First-principles data

Formula & System & Functional & Remark & ¹⁷O quadrupolar coupling constant C_Q [MHz] \\
\hline
amorphous In-Ga-Zn oxide (In:Ga:Zn = 10:1:1) & O atom (bonded to 4 In; 3.00 Å from the defect) at interstitial H (charge +1; as a hydroxyl; nearest metals In at 2.6 Å, In at 2.7 Å, In at 2.7 Å, Ga at 2.9 Å and In at 3.0 Å) & LAK on r2SCAN geometries & such values missed their lab check; a learned potential made the glass; the sign means little, as η is near 1 & -2.48 \\
amorphous InGaZnO4 & O atom (bonded to 1 In, 1 Ga and 2 Zn; 2.94 Å from the defect) at interstitial H (charge -1; as H on metal; nearest metals In at 2.1 Å, In at 2.1 Å, Zn at 2.7 Å, Ga at 2.7 Å and In at 2.7 Å) & HSE06 on r2SCAN geometries & such values missed their lab check; a learned potential made the glass; usually not the lowest form at this charge; the sign means little, as η is near 1 & -1.55 \\
a-Ga$_{2}$O$_{3}$ & O atom (bonded to 3 Ga at 1.85 to 1.90 Å) (the lower in coupling of 2 such), quenched, defect-free, sample ID 1 & r2SCAN with semicore states & such values missed their lab check; a learned potential made the glass & 5.15 \\
a-In–Ga–Zn–O with cation ratio In:Ga:Zn = 2:2:1 & O atom (bonded to 1 In, 1 Ga and 2 Zn at 1.87 to 2.36 Å), quenched, defect-free, sample ID 7 & LAK on r2SCAN geometries & such values missed their lab check; a learned potential made the glass & 1.92 \\
amorphous In-Ga-Zn oxide (In:Ga:Zn = 2:1:1) & O atom (bonded to 2 In and 1 Ga; 3.15 Å from the defect) at interstitial H (charge -1; as a hydroxyl; nearest metals Ga at 2.4 Å, In at 2.7 Å, In at 2.7 Å, In at 2.8 Å and In at 2.8 Å) & LAK on r2SCAN geometries & such values missed their lab check; a learned potential made the glass; metals trap two of the electrons, and in HSE06 such forms are almost never as stable as charge +1 & 4.41 \\